Calculated properties

With SevenNet-0 (machine-learned potential), we obtain for Mn<sub>3</sub>Rh<sub>2</sub>Al<sub>3</sub> [P-6m2] a formation energy from the elements of -0.41 eV/atom.

Calculations on Ta<sub>3</sub>Co<sub>3</sub>GeSi<sub>2</sub> [P-6] with DFT-PBE (remark: doubtful: it includes the strain energy of another functional's geometry) yield a formation energy from the elements of -0.48 eV/atom.

Calculations on NbCu [P-6m2] with SevenNet-0 (machine-learned potential) yield a formation energy from the elements of 0.26 eV/atom.

Calculations on Nb<sub>4</sub>N<sub>2</sub>O [P-6m2] with MACE-MPA-0 (machine-learned potential) yield a formation energy from the elements of -0.83 eV/atom.

Calculations on ScBi<sub>2</sub>AlO<sub>6</sub> [R3] with MACE-MPA-0 (machine-learned potential) (remark: doubtful: it relaxed to a cell whose proportions differ from the given one's by over 8%) yield a formation energy from the elements of -2.31 eV/atom.

With PET-OMat-S (machine-learned potential), we obtain for ScCrC2 [P63/mmc] a formation energy from the elements of -0.38 eV/atom.

Calculations on La2NiAlO6 [C2/m] with RPBE (remark: doubtful: it includes the strain energy of another functional's geometry) yield a formation energy from the elements of -2.58 eV/atom.

With SevenNet-l3i5 (machine-learned potential), we obtain for WHfCN [P4/mmm] a formation energy from the elements of -0.56 eV/atom.

With MACE-MPA-0 (machine-learned potential), we obtain for LiFe<sub>2</sub>ZnAs<sub>2</sub> [P4mm] a formation energy from the elements of -0.27 eV/atom.

Calculations on CuS [F-43m] with DFT-PBEsol yield a formation energy from the elements of -0.22 eV/atom. When CuS (P63/mmc) is measured, the formation enthalpy is -53.1 kJ/mol, or -0.275 eV/atom (298 K).

Calculations on V<sub>2</sub>Se<sub>5</sub> [I4/mmm] with DFT-PBE yield a formation energy from the elements of -0.20 eV/atom.

Calculations on ordered ZnS<sub>0.2</sub>Te<sub>0.8</sub> [R3m] with DFT-PBEsol yield a formation energy from the elements of -0.44 eV/atom.